formula & system & functional & remark & solute binding energy relative to a substitutional site in bulk CuAl2, negative if bound [eV] \\
\hline
S substitutional for Cu at the θ-CuAl2 (211) twin boundary & solute replacing Cu at 0.7 Å from the GB plane, coverage of 1 atom per 0.74 nm² & r²SCAN & not checked against measurements & -0.21 \\